| formula | symmetry | system | method | remark | energy of formation [eV per atom] |
|---|---|---|---|---|---|
| thallium(I) hexafluoroantimonate (TlSbF6) | R-3m | relaxed from R-3m | PET-MAD-S 1.6 (machine-learned potential) | - | -2.5 |
| LuVPO | Pmma | - | r²SCAN | - | -1.9 |
| BST 50/50 (BaSrTi2O6) | Imm2 | - | MACE-MPA-0 (machine-learned potential) | - | -3.3 |
| Ti4CoAg | P4/mmm | - | GGA-PBEsol | - | -0.2 |
| C14H12N2O4 | P-1 | - | r²SCAN | doubtful: it includes the strain energy of another functional's geometry | -0.3 |
| C10H12As2 | P-1 | - | r2SCAN+D3(BJ) | - | 0.0 |
| Li-Sn compound Li3Sn | Fm-3m | - | RPA@r2SCAN | doubtful: it includes the strain energy of another functional's geometry | -0.4 |
| Ge3Sn8C | P3m1 | - | HSE | doubtful: it includes the strain energy of another functional's geometry | 0.3 |
| hafnium zirconium carbide HfZrC2 | P3m1 | - | GGA-PBEsol | - | -0.9 |
| cobalt germanide Co8Ge | I4/mmm | - | OFR2 | doubtful: it includes the strain energy of another functional's geometry | 0.0 |
| Cu4UO5 | I4/m | - | r²SCAN | - | -1.4 |
| CdHg3S2Te2 | R3m | - | r²SCAN | - | -0.2 |
| platinum iridium nickel germanide PtIr2NiGe4 | Pm | - | WC | doubtful: it includes the strain energy of another functional's geometry | -0.4 |
| cesium rhenium oxide Cs3ReO4 | Imm2 | - | MACE-MPA-0+D3(BJ) (machine-learned potential) | - | -1.8 |
| zirconium tungsten germanide Zr2WGe6 | C222 | - | GGA-PBEsol | - | -0.4 |
| Hf2TiS4Se2 | Cm | - | r2SCAN+D3(BJ) | doubtful: it includes the strain energy of another functional's geometry | -1.7 |